Calculated properties

Calculations on BaPdP2 (Amm2) with r²SCAN+rVV10 yield an electrons per atom (filled shells, Ba 5p) of 6.0, a band centre from the Fermi level (filled shells, Ba 5p) of -13.45 eV, an electrons per atom (filled shells, Pd 4d) of 9.2, a band centre from the Fermi level (filled shells, Pd 4d) of -3.64 eV, an electrons per atom (filled shells, P 3p) of 4.0 and a band centre from the Fermi level (filled shells, P 3p) of -3.64 eV.